DFT results

According to r2SCAN on HSE06 geometries, Zn on Sn's site next to a vacancy of O in rutile SnO2 [P42/mnm] (charge +1, spin 1/2, about Cs symmetry, nucleus: Sn with 5 O at 1.95 to 2.04 Å, 3.93 Å from the atom with the most spin) (remark: the isotropic part lacks core polarization) has a Fermi contact term of the ¹¹⁹Sn hyperfine interaction of 14.1 MHz and an anisotropic part (A∥ − a)/2 of the ¹¹⁹Sn hyperfine interaction of -0.25 MHz.